Simulation summary

Cd1 Pd7 (Fm$\bar{3}$m) by PET-MAD-S 1.6 (machine-learned potential) → bulk modulus 159 GPa
ordered Ge$_{0.25}$Si$_{0.75}$ (P$\bar{4}$m2), lattice fixed to that of SnSi$_{3}$ by r2SCAN → bulk modulus 50 GPa
F6 In1 Na1 Ti1 (P312) by PET-OMat-S (machine-learned potential) → bulk modulus 22 GPa
Ag1 Au1 O2 Sn1 (C2/c) by PBEsol → bulk modulus 65 GPa